Relaxed structures from a DFT study of W on Al's site in AlN (P63mc)

They can include metastable forms, forms that only their symmetry keeps from distorting, and reference structures, such as a clean host or a free molecule. Many lattices were held, and may come from another functional. Learned potentials proposed many of the starting structures, and made any amorphous part.

A supercell with the defect (79 Al, 80 N and 1 W atoms, net moment 1 μB), relaxed in HSE06:
160
Lattice="-12.4285 0 0 6.2142 -5.3817 9.9579 -1.5536 13.4542 0" pbc="T T T"
Al -12.429 1.794 0.003
Al -9.314 1.796 0.008
Al -6.215 1.794 0.001
Al -3.114 1.798 0.007
Al -10.875 4.48 0.001
Al -7.766 4.49 0.016
Al -4.662 4.484 0.002
Al -1.554 4.483 0
Al -12.43 7.172 0.003
Al -9.318 7.172 0.014
Al -6.218 7.174 0.015
Al -3.106 7.172 0.003
Al -10.875 9.866 0.006
Al -7.768 9.868 0.001
Al -4.661 9.866 0.005
Al -9.318 12.561 0.012
Al -6.218 12.562 0.011
N -10.877 -0.897 1.883
N -7.765 -0.894 1.909
N -4.662 -0.895 1.907
N -1.551 -0.896 1.883
N -9.318 1.793 1.903
N -6.214 1.793 1.901
N -3.109 1.795 1.905
N 0 1.795 1.901
N -10.878 4.48 1.897
N -7.767 4.493 1.926
N -4.658 4.481 1.898
N -1.554 4.482 1.9
N -9.315 7.172 1.926
N -6.22 7.173 1.927
N -3.104 7.175 1.898
N -0.002 7.175 1.898
N -10.876 9.869 1.901
N -7.767 9.871 1.898
N -4.658 9.868 1.9
N -1.553 9.87 1.881
Al -10.876 0.893 2.482
Al -7.767 0.899 2.497
Al -4.66 0.898 2.494
Al -1.553 0.893 2.483
Al -9.328 3.585 2.49
Al -6.207 3.584 2.49
Al -3.106 3.587 2.494
Al -0.002 3.586 2.492
Al -10.885 6.273 2.481
Al -7.768 6.279 2.533
Al -4.65 6.273 2.482
Al -1.553 6.276 2.488
Al -9.322 8.981 2.483
Al -6.213 8.982 2.483
Al -3.101 8.973 2.479
Al -0.005 8.973 2.479
Al -10.881 11.666 2.482
Al -7.767 11.662 2.497
Al -4.655 11.665 2.482
Al -1.554 11.661 2.475
N -9.326 -1.784 4.384
N -6.214 -1.794 4.397
N -3.102 -1.786 4.384
N -0.001 -1.793 4.381
N -7.767 0.9 4.396
N -4.657 0.894 4.393
N -1.553 0.898 4.386
N 1.549 0.895 4.384
N -9.336 3.58 4.382
N -6.2 3.579 4.382
N -3.106 3.586 4.395
N -0.001 3.588 4.393
N -4.642 6.272 4.372
N -1.554 6.274 4.385
N 1.535 6.272 4.371
N -9.327 8.994 4.374
N -6.209 8.994 4.375
N -3.105 8.97 4.385
N -0.002 8.971 4.385
N -7.768 6.279 4.495
Al -9.378 7.214 4.946
Al -6.158 7.214 4.946
Al -7.77 -0.897 4.979
Al -4.656 -0.899 4.98
Al -1.55 -0.893 4.976
Al 1.548 -0.895 4.976
Al -9.329 1.787 4.981
Al -6.208 1.787 4.985
Al -3.105 1.792 4.98
Al -0.001 1.793 4.977
Al -7.768 4.427 4.982
Al -4.659 4.485 4.982
Al -1.554 4.484 4.982
Al 1.552 4.486 4.981
Al -3.098 7.176 4.975
Al -0.009 7.177 4.975
Al -7.768 9.862 4.981
Al -4.651 9.88 4.975
Al -1.554 9.87 4.976
Al 1.544 9.88 4.974
N -6.023 7.263 6.835
N 2.918 7.263 6.834
N -6.214 -3.601 6.883
N -3.086 -3.561 6.877
N -0.001 -3.582 6.877
N 3.088 -3.56 6.875
N -7.768 -0.903 6.88
N -4.654 -0.907 6.883
N -1.548 -0.888 6.879
N 1.543 -0.896 6.879
N -6.198 1.762 6.883
N -3.104 1.789 6.883
N -0.002 1.794 6.88
N 3.091 1.763 6.88
N -7.768 4.302 6.857
N -4.66 4.481 6.887
N -1.554 4.482 6.886
N 1.554 4.482 6.886
N -3.078 7.178 6.875
N -0.029 7.18 6.875
W -7.766 6.349 7.086
Al -6.214 -1.794 7.468
Al -3.093 -1.782 7.475
Al -0.004 -1.793 7.472
Al 3.097 -1.78 7.47
Al -7.768 0.891 7.467
Al -4.65 0.882 7.476
Al -1.551 0.899 7.474
Al 1.541 0.888 7.475
Al -6.194 3.542 7.492
Al 3.087 3.542 7.491
Al -3.104 3.579 7.474
Al -0.003 3.581 7.474
Al -4.592 6.269 7.495
Al -1.554 6.277 7.474
Al 1.485 6.27 7.495
Al -6.182 9.017 7.491
Al -3.102 8.972 7.467
Al -0.005 8.974 7.466
Al 3.076 9.017 7.49
N -7.768 6.285 9.314
N -4.653 -4.471 9.375
N -1.552 -4.485 9.369
N 1.552 -4.483 9.369
N 4.653 -4.472 9.375
N -6.214 -1.794 9.367
N -3.1 -1.79 9.378
N -0.004 -1.792 9.376
N 3.104 -1.79 9.37
N -4.655 0.894 9.379
N -1.553 0.898 9.378
N 1.547 0.897 9.379
N 4.66 0.895 9.368
N -6.205 3.58 9.378
N -3.106 3.583 9.377
N -0.002 3.584 9.377
N 3.098 3.581 9.377
N -4.648 6.277 9.38
N -1.554 6.28 9.374
N 1.541 6.278 9.38
Al 4.661 4.502 9.917
Al -6.23 7.172 9.927
Al 3.123 7.173 9.927
